- a-SiO2 (4.1 OH/nm²), reaction Ru(tmm)(CO)3 → Ru(tmm)(CO)2* + CO (Ru(tmm)(CO)3 = tricarbonyl(trimethylenemethane)ruthenium) at a full inhibitor layer of CF3COOH (bound by CF3COOH + OH* → C2O2F3* + H2O; 3.4 per nm²), less one molecule per cell,, surface cell area 1.45 nm², p = 10 Pa: transition-state theory on HSE06-D3(BJ)//r2SCAN+rVV10 (remark: not checked against measurements; an unconfirmed saddle; one patch of a glass that a learned potential made; the slab has a lower form; with estimated vibrations) base-10 logarithm of the unimolecular rate constant from the adsorbed state in s⁻¹ at 250 °C -6.6